Q: What does MACE-MPA-0 (machine-learned potential) give for Zn$_{3}$STe$_{2}$ [#21] (remark: without LO-TO splitting)?
A: The highest Γ-point phonon frequency is 228 cm⁻¹.

Task: estimate the HSE03 result for ScTi2N3 [P-3m1] (on the lattice of ScHf2N3).
Answer: calculated E$_{g}$ 0.00 eV

Task: estimate the SevenNet-l3i5 (machine-learned potential) result for ScBi2O4Cl [P4/mmm].
Answer: bulk modulus B 75 GPa

Q: What does LDA give for Ti$_{2}$P$_{2}$O$_{9}$ [#14] (remark: doubtful)?
A: The conduction-band effective mass is 4.57 m0.